Simulation summary

crystal  symmetry  system  theory  remark  result
Ge (germanium)  Fd3̄m  ordered substitutional alloy with Be occupying 1/16 of the Ge sites, R3m Ge₁₅Be cell, zero net charge, [111] tensile loading, transverse and shear stresses relaxed  RPBE  -  true stress at 1% tensile strain 1.08 GPa; true stress at 2.5% tensile strain 2.44 GPa; true stress at 5% tensile strain 4.56 GPa; true stress at 7.5% tensile strain 6.53 GPa; true stress at 10% tensile strain 8.21 GPa; true stress at 12.5% tensile strain 9.74 GPa
AlN (aluminum nitride)  P6₃mc  ordered substitutional alloy with C occupying 1/8 of the N sites, wurtzite-type Al₈N₇C, charge-neutral Cm cell, uniaxial tensile stress along [0001]  r²SCAN  the structure may change to another form before the highest stress; the cell distorts with no load, and only one orientation of that was followed  true stress at 18.4% tensile strain 39.0 GPa
Cu (copper)  Fm3̄m  ordered substitutional alloy with La occupying 1/16 of the Cu sites, neutral Im-3m Cu₁₅La cell, [110] uniaxial tensile loading, all other stresses relaxed to zero  r²SCAN  so low a stress is rough, and there may be a later peak  true stress at 1% tensile strain 0.58 GPa; true stress at 2.5% tensile strain 1.16 GPa; true stress at 3.8% tensile strain 1.44 GPa; true stress at 4.4% tensile strain 1.49 GPa; true stress at 5% tensile strain 1.48 GPa; true stress at 5.6% tensile strain 1.47 GPa
RuSi (ruthenium monosilicide)  Pm3̄m  tensile axis ∥ [221], all other σij = 0  GGA-PBEsol  past the first instability in r2SCAN  true stress at 7.5% tensile strain 15.2 GPa; true stress at 10% tensile strain 18.4 GPa; true stress at 12.5% tensile strain 20.6 GPa; true stress at 15% tensile strain 22.0 GPa; true stress at 17.5% tensile strain 22.7 GPa; true stress at 20% tensile strain 23.1 GPa
ZrO₂ (zirconia)  P4₂/nmc  tetragonal phase, pulled along [110] with every other stress component zero  r²SCAN  past the first instability in r2SCAN  true stress at 5% tensile strain 20.2 GPa; true stress at 7.5% tensile strain 29.1 GPa; true stress at 10% tensile strain 37.2 GPa; true stress at 12.5% tensile strain 44.9 GPa; true stress at 15% tensile strain 51.9 GPa; true stress at 17.5% tensile strain 58.3 GPa
BaZrO₃ (barium zirconate)  Pm3̄m  cubic perovskite phase, loaded in tension along [100] under uniaxial-stress conditions  r²SCAN  past the first instability in r2SCAN  true stress at 20% tensile strain 21.8 GPa; true stress at 22.5% tensile strain 21.9 GPa; true stress at 25% tensile strain 21.8 GPa; true stress at 27.5% tensile strain 21.4 GPa
PtAl₂ (platinum dialuminide)  Fm3̄m  CaF2 prototype, tensile axis ∥ [100], constant hydrostatic P = 4 GPa, other σij relaxed, σ = ε = 0 under pressure alone  GGA-PBEsol  past the first instability in r2SCAN  true stress at 55% tensile strain 42.3 GPa; true stress at 57.5% tensile strain 42.2 GPa; true stress at 60% tensile strain 41.7 GPa; true stress at 62.5% tensile strain 40.8 GPa
Ru (ruthenium)  P6₃/mmc  ordered substitutional alloy with Cd occupying 1/16 of the Ru sites, P6̄m2 Ru₁₅Cd cell, zero net charge, [0001] tensile loading, transverse and shear stresses relaxed  RPBE  -  true stress at 15% tensile strain 26.8 GPa; true stress at 17.5% tensile strain 26.3 GPa
Ni3Al  Pm-3m  L12 structure, in tension along [111], other stresses relaxed  RPBE  past the first instability in PBEsol  true stress at 12.5% tensile strain 24.6 GPa; true stress at 15% tensile strain 26.8 GPa; true stress at 17.5% tensile strain 28.3 GPa; true stress at 20% tensile strain 29.3 GPa; true stress at 22.5% tensile strain 29.9 GPa; true stress at 25% tensile strain 29.9 GPa
NbN  Fm-3m  under a constant hydrostatic pressure of 8 GPa, in tension along [111], other stresses relaxed, stress and strain counted from the hydrostatic state  RPBE  in r2SCAN the structure is unstable, or nearly so, even before it's strained  true stress at 30% tensile strain 69.5 GPa; true stress at 32.5% tensile strain 75.7 GPa; true stress at 35% tensile strain 81.6 GPa; true stress at 37.5% tensile strain 86.8 GPa; true stress at 40% tensile strain 91.2 GPa; true stress at 42.5% tensile strain 94.7 GPa
CeO₂ (ceria)  Fm3̄m  CaF2-type, under uniaxial tensile stress along [100]  RPBE  past the first instability in r2SCAN  true stress at 22.5% tensile strain 48.4 GPa; true stress at 25% tensile strain 51.8 GPa; true stress at 27.5% tensile strain 54.8 GPa; true stress at 30% tensile strain 57.3 GPa; true stress at 32.5% tensile strain 59.4 GPa; true stress at 35% tensile strain 60.9 GPa
AlAs (aluminum arsenide)  F4̄3m  uniaxial tension along [100] superimposed on a constant hydrostatic tensile stress of 2 GPa, other stress components relaxed, stress and strain relative to the hydrostatic state  GGA-PBEsol  -  true stress at 1% tensile strain 0.70 GPa; true stress at 2.5% tensile strain 1.86 GPa; true stress at 5% tensile strain 3.89 GPa; true stress at 7.5% tensile strain 6.02 GPa; true stress at 10% tensile strain 8.18 GPa; true stress at 12.5% tensile strain 10.4 GPa
Mo (molybdenum)  Im3̄m  ordered substitutional alloy with S occupying 1/16 of the Mo sites, P4mm Mo₁₅S cell, zero net charge, [100] tensile loading, transverse and shear stresses relaxed  RPBE  the cell distorts with no load, and only one orientation of that was followed  true stress at 15% tensile strain 18.3 GPa; true stress at 17.5% tensile strain 18.1 GPa; true stress at 20% tensile strain 17.2 GPa
MoS₂ (molybdenum disulfide)  P6₃/mmc  2H phase, stretched in the [101̄0] direction, transverse and shear stresses relaxed  rev-vdW-DF2  -  true stress at 1% tensile strain 2.02 GPa; true stress at 2.5% tensile strain 4.82 GPa; true stress at 5% tensile strain 9.02 GPa; true stress at 7.5% tensile strain 12.6 GPa; true stress at 10% tensile strain 15.7 GPa; true stress at 12.5% tensile strain 18.3 GPa